Calculated properties

C in Fd-3m, Na substitutional, charge 0, spin 3/2, about Td symmetry, nucleus: Na with 12 C at 1.90 to 2.57 Å, part of the defect, 1.9 Å from the atom with the most spin by HSE (remark: the isotropic part lacks core polarization) → isotropic part of the sodium-23 hyperfine tensor -40.6 MHz, anisotropic HFCC b for Na-23 (A_parallel = a + 2b) 0.00 MHz
reaction Ni(iPr-amd)2* → Ni(CH3CH(CH3)NC(CH3)NC(CH3)CH3)(iPr-amd)* + H* on Al/Ni-terminated NiAl(110) precovered with 8.5 H per nm², 1.64 nm² cell, iPr-amd: N,N'-diisopropylacetamidinate by RPBE//rev-vdW-DF2 (remark: the barrier may be far too high, as the path may not begin at the reactant's lowest pose; the surface itself rearranges; any barrier to entering the layer is left out) → saddle-point energy with respect to the gaseous reactant 2.21 eV
amorphous Ta3N5, reaction Ta-N + H2 → Ta-H + H-N of one molecule with one Ta-N bond, at one 2.2 Å bond picked for a low transition state, with the attacked Ta bonded to 6 N, and the leaving N to 4 Ta at angles of 96°, 98° and 160° to the bond by r²SCAN on r²SCAN+rVV10 geometries (remark: the same calculation in r2SCAN+rVV10 missed its lab check on reaction energies; a learned potential made the glass; other bonds change too; the search is unsure in glasses with a metal; the attacked bond doesn't fully break) → Δ_rE relative to the infinitely separated molecule and glass, negative if exoergic 0.04 eV
(2×2) phase of fcc-site O on Ir(111) at 1/4 ML coverage, N atom (bonded to 2 H and C, and to Ir of the surface; donating 2 H bonds to O) of intact adsorbed MeNH2, coverage 0.98 per nm² by r²SCAN+rVV10 → d(N–H) 1.02 angstrom, d(N–C) 1.48 angstrom, nitrogen–iridium bond distance to the surface 2.15 angstrom, minimum hydrogen–acceptor distance in hydrogen bonds donated to oxygen 2.29 angstrom, vertical distance above the highest heavy atom of the adsorbate-free surface 1.0 angstrom
amorphous Ga2O3, O atom (bonded to 3 Ga at 1.86 to 1.97 Å), defect-free, quenched sample 8 by LAK on r²SCAN geometries (remark: such values missed their lab check; a learned potential made the glass) → ¹⁷O QCC (C_Q) 5.43 MHz
Au in Fm-3m, migration of the Mg_Au–v_Au pair, path: the lowest for long-range travel by RPBE (remark: a rival form or path lies close; the same calculation in PBEsol missed its lab check) → activation volume for migration (positive when the barrier increases with pressure) 3.7 Å^3, lowest slope of migration energy vs. tensile biaxial strain in the (111) plane among hop orientations -19 meV/%, rate of change of the diffusion barrier with equibiaxial tensile strain in the (111) plane, highest value over orientations -14 meV/%, min. dE_m/dε over orientations (uniaxial stress ∥ [100], tensile ε > 0) -43 meV/%, (∂E_m/∂ε)_max over orientations, uniaxial stress along [100], tension positive 20 meV/%
stibnite Sb2S3 in Pnma, Sb-site Ta, on the 4c site with 5 S neighbours at a mean 2.70 Å by HSE (remark: a lower state may be missing; spin-orbit coupling matters here, and is left out; less sure for a partly filled d or f shell) → double donor level (+1/+2) above E_v 1.33 eV, double donor level (+1/+2) below E_c 0.50 eV, transition level (-1/+1) above E_v 1.49 eV, transition level (-1/+1) below E_c 0.34 eV
Si3H8* on iPr-amd-precovered Si-terminated CoSi2(111) (1.3 iPr-amd per nm²), 1.49 nm² cell, iPr-amd: N,N'-diisopropylacetamidinate by rev-vdW-DF2 → net charge of the adsorbed species by Bader analysis 0.01 e, work function shift upon adsorption 0.13 eV, highest harmonic wavenumber of the adsorbate 2160 1/cm
amorphous oxide of In and Zn in the atomic ratio 1:1, O atom (bonded to 1 In and 2 Zn; to 2 In and 2 Zn without the defect; 3.00 Å from the defect) at an O vacancy (charge +2; the missing O was bonded to 1 In and 2 Zn; nearest metals Zn at 2.0 Å, Zn at 2.1 Å, In at 2.2 Å, Zn at 3.4 Å and Zn at 3.6 Å) by LAK on r²SCAN geometries (remark: such values missed their lab check; a learned potential made the glass) → ¹⁷O QCC (C_Q) 3.76 MHz
AlP (aluminum phosphide) in F-43m, (111) surface plane, 19.0 Å slab, relaxed in the 1×1 cell, cut between atomic planes 2.37 Å apart, with Al outermost on one side and P on the other, on the side cut with Al outermost, for the P atom 0.69 Å below the outermost atom by r²SCAN (remark: may depend on the slab's thickness) → outward displacement from the ideal bulk position 0.02 angstrom, displacement parallel to the surface from the ideal bulk site 0.00 angstrom, q_Bader -2.17 e, minimum P-Al distance 2.339 angstrom, atomic magnetic moment 0.00 μB
interstitial H near the interface of amorphous SiO2 on β-Ga2O3(-201), 1.6 Å into the amorphous SiO2 from interface 2, bonded to 1 O at charge +1, bonded to 1 Ga at charge -1 by r²SCAN (remark: one site in one model; a metastable level in HSE06; the H stays a proton, with its electrons on the stack's own atoms; the same calculation in HSE06 missed its lab check) → ε(0/-1) − E_VBM(β-Ga2O3) 1.08 eV
polar orthorhombic HfO2 (space group 29) with cation-site Y at 12.5% and compensating O vacancies on 3.12% of the O sublattice, (111) film at +2% biaxial strain, one quasi-random Hf28Y4O62 cell, lowest unconstrained path found for polarization reversal in 32 formula units by GGA-PBEsol (remark: not checked against measurements) → transition-state energy for polarization switching, relative to the initial polar state 27.7 meV per formula unit
W in Im-3m, ordered alloy formed by replacing 1 out of every 16 W atoms with Mg, neutral W15Mg cell of symmetry Pm-3m, in tension along [100], other stresses relaxed by GGA-PBEsol → true stress at 1% tensile strain 3.68 GPa, true stress at 2.5% tensile strain 8.66 GPa, true stress at 5% tensile strain 15.7 GPa, true stress at 7.5% tensile strain 20.9 GPa, true stress at 10% tensile strain 24.1 GPa, true stress at 12.5% tensile strain 25.7 GPa
initially clean, siloxane-terminated α-quartz SiO2(0001) with 4.9 O/nm² replaced by Cl (2 Cl per O), 1.44 nm² cell by r²SCAN+rVV10 (remark: a rebuilt layer, which a real surface needn't reach) → modification-induced vacuum level shift, measured against the potential deep inside the slab 0.07 eV
otherwise clean (10-10)-oriented Al0.5Ga0.5N surface, reaction CH3* + H* → CH4(g) (recombinative desorption) at two bonded surface atoms (Ga-CH3 and N-H), 1.27 nm² cell by transition-state theory on RPBE//r²SCAN+rVV10 (remark: r2SCAN+rVV10 missed its lab check on barriers; one random arrangement of the alloy) → lg(k/s⁻¹) at 700 °C 1.6, lg(k/s⁻¹) at 900 °C 3.6, lg(k/s⁻¹) at 1100 °C 5.0
clean (10-10) facet of AlN, ordered monolayer of the carboxylic acid C7H6O2 (R-COOH → RCOO* + H*, R = phenyl, H* on a surface anion), 2.59 molecules per nm², 2 per cell by r²SCAN+rVV10 on rev-vdW-DF2 geometries (remark: not checked against measurements) → reaction energy per molecule relative to the uncoated surface and gas-phase molecules (negative = favorable) -5.11 eV
OH/H-terminated Si(100)-(2×1) (one of each per dimer, all OH on the same side of the dimer row), loss peak (mostly the Si-H stretch of SiH bonded to three Si) in the infrared difference spectrum (after less before, reacting groups only, field normal to the surface, 20 cm-1 line width) of the step O-H* + O-HfCl3* → (O)2HfCl2* + HCl (earlier: HfCl4 binds at O-H and loses Cl as HCl), 1.2 nm² cell by r²SCAN+rVV10 (remark: not checked against measurements; the product may have lower forms) → loss of infrared intensity per cell, expressed as that of a single line of equal height 7.1 km/mol
the second transition state in the aqueous cleavage of the Sn-O bond of SnF3-OSi(OH)3 (a cluster model of a silicate of Sn) by HF2⁻, 3 further explicit waters, etchant at 1 mol/L, a path on which the metal first binds the new group; at this point: Sn-F forms and H transfer by ωB97M-V/SMD//B3LYP-D4 → Sn–O(leaving group) Wiberg bond index 0.65, IAO net charge q(Sn) of the central atom 2.15 e, q_IAO(leaving O) -1.03 e, Wiberg bond index of the forming Sn–F bond 0.04
reaction CpIn(g) + CH3CH2OH(g) → In(CH3CH2O)(g) + C5H6(g) by r²SCAN-D4//ωB97X-D3(BJ) (remark: the same calculation in ωB97M-V missed its lab check on activation energies; the saddle lies below the separated products) → enthalpy of activation at 298 K (singlet pathway, from separated reactants) 37.4 kJ/mol
amorphous Ga-Zn oxide (Ga:Zn = 1:5), Zn atom (bonded to 4 O; to 3 O without the defect; 2.37 Å from the defect) at an O vacancy (charge +2; the missing O was bonded to 4 Zn; nearest metals Zn at 2.1 Å, Zn at 2.4 Å, Zn at 2.6 Å, Zn at 3.0 Å and Ga at 3.2 Å) by HSE06 on r²SCAN geometries (remark: such values missed their lab check; a learned potential made the glass; includes a lasting rearrangement of the glass) → ⁶⁷Zn NQCC (C_Q) 23.2 MHz
a parallel bilayer of CdI2-type ZnBr2 on SnS2 in AbC CaB stacking, sites lettered from the bottom, anions in capitals, strained to a common lattice by optB86b-vdW (remark: not checked against measurements; sensitive to the choice of valence shells) → total energy relative to the AbC AbC-stacked bilayer 65.91 meV per unit cell, interlayer distance between facing atomic planes 3.736 angstrom
cubic Sc2O3, Sc-site Ag, on the 8a site with 6 O neighbours at a mean 2.12 Å by HSE → photoluminescence linewidth at room temperature for recombination of a conduction-band electron with the defect in charge state -1 0.72 eV
4H-SiC in P63mc, P on C's site next to vanadium (V, which isn't a vacancy) on Si's site, 4H polytype, charge +2, on the C site with 4 Si at 1.89 Å and the Si site with 4 C at 1.88 to 1.89 Å, atom: C with 3 Si at 1.89 to 1.92 Å and 1 V at 1.90 Å, 1.9 Å from the defect by r²SCAN → ground-state partial charge on carbon from Bader analysis -2.29 e, change in C Bader charge relative to the perfect crystal 0.44 e
TaC (tantalum carbide) in Fm-3m, I interstitial, I takes a site of C and pushes that atom out, under 1 bar of I2, if no compound forms by RPBE on rescaled r²SCAN geometries (remark: not checked against measurements; the small cell strains the interstitial, raising its energy) → common logarithm of the equilibrium I-to-host atom ratio in solid solution at 100 °C -194.6, common logarithm of the equilibrium I-to-host atom ratio in solid solution at 400 °C -109.9, common logarithm of the equilibrium I-to-host atom ratio in solid solution at 800 °C -70.6
gas-phase protolysis Pt(CH3)3Cp + HCOOH → Pt(HCOO)(CH3)3 + CpH by PBE0-D3(BJ)//ωB97X-D3(BJ) (remark: the same calculation in ωB97M-V missed its lab check on transition metals' reaction enthalpies) → enthalpy change of the reaction at 298 K 51.3 kJ/mol
aqueous cleavage of the In-O bond of In(OH)2(H2O)-OZn(OH)(H2O)2 (a cluster model of an oxide of In, Ga, Zn or Sn, such as IGZO or ITO) by oxalic acid, 3 further explicit waters, etchant at 1 mol/L, a path on which the metal first binds the new group by ωB97M-V/C-PCM//B3LYP-D4 (remark: this method missed its lab check; a structure keeps a stray imaginary mode; includes the metal's uptake of water; the metal may hold too few waters; forms with a further bridge, which can be much lower, were left out) → free energy of the product complex with respect to the isolated reactants at 25 °C -106.3 kJ/mol
bare (110) face of InP, O atom (bonded to C, and to In of the surface; accepting an H bond from O) of intact adsorbed hexafluoroacetylacetone (enol), coverage 0.68 per nm² by r²SCAN ΔSCF on r²SCAN+rVV10 geometries (remark: not checked against measurements) → O 1s chemical shift relative to O bonded to C in gas-phase Hhfac -2.82 eV, initial-state part of the O 1s shift (relative to O bonded to C in gaseous Hhfac) -1.00 eV, final-state part of the O 1s core-level shift relative to O bonded to C in gas-phase Hhfac -1.82 eV
In-Ga-Zn oxide (amorphous, 3:2:1 metal atomic ratio), O atom (bonded to 4 In at 2.10 to 2.33 Å), defect-free, quenched sample 6 by LAK on r²SCAN geometries (remark: such values missed their lab check; a learned potential made the glass; the sign means little, as η is near 1) → ¹⁷O QCC (C_Q) -1.87 MHz
substitutional C on the Si site at the NiSi2(111)/3C-SiC(111) coincidence interface (both sides Si-terminated), one solute atom per 1.13 nm², matched at 9:13 surface cells, rotated by 13.9°, SiC strained by 2.9% and 2.9% by r²SCAN (remark: not checked against measurements; an idealized interface, with no sites tried inside the SiC; the conductor would break within itself first; includes a transfer of charge that parted faces wouldn't have) → free-surface segregation energy from its most stable form, off the lattice sites beside an empty Si site, in bulk NiSi2 (negative if bound) (solute on the SiC fracture surface) -1.92 eV
amorphous In-Ga oxide (In:Ga = 1:2), In atom (bonded to 5 O; to 6 O without the defect; 2.06 Å from the defect) at an O vacancy (charge +2; the missing O was bonded to 1 In and 2 Ga; nearest metals Ga at 1.8 Å, In at 2.1 Å, Ga at 2.6 Å, Ga at 3.2 Å and In at 3.3 Å) by r²SCAN (remark: not checked against measurements; a learned potential made the glass; includes a lasting rearrangement of the glass; without the cell's charged background, about 0.2 eV higher per unit of positive charge; with the core hole its sign may differ) → initial-state In 1s binding energy relative to the average for indium in the defect-free film 0.61 eV, initial-state ΔBE(In 1s) vs. the same atom without the defect 0.42 eV
gaseous BCl(AsH3), name: (arsine)chloroboron by binary-encounter-Bethe (BEB) theory on G0W0 levels//ωB97X-D3(BJ) (remark: not checked against measurements) → σ_ion (total, electron impact, 10 eV) 0.103 Å², σ_ion (total, electron impact, 12 eV) 0.703 Å², σ_ion (total, electron impact, 15 eV) 2.23 Å², σ_ion (total, electron impact, 20 eV) 5.03 Å², σ_ion (total, electron impact, 30 eV) 8.57 Å², σ_ion (total, electron impact, 50 eV) 10.8 Å²
the aqueous cleavage of the Si-N bond of SiH(OH)2-NHSiH3 (a cluster model of silicon nitride) by HF2⁻ with NH4⁺, 3 further explicit waters, etchant at 1 mol/L, its parts already together, associative path by ωB97M-V/SMD//B3LYP-D4 (remark: this method missed its lab check) → E_elec(RC) rel. to isolated reactants -48.9 kJ/mol, electronic energy of the Si–F bond-forming first transition state with respect to the separated reactants -20.5 kJ/mol, ΔE_el (separated reactants → INT1 adduct) -37.0 kJ/mol, electronic energy of TS2 (H transfer) relative to the separated reactants -23.6 kJ/mol, electronic energy of the second intermediate (adduct) relative to the isolated reactants -81.4 kJ/mol, electronic energy ΔE of the third TS (rupture of the Si–N bond) measured from the isolated reactants -66.7 kJ/mol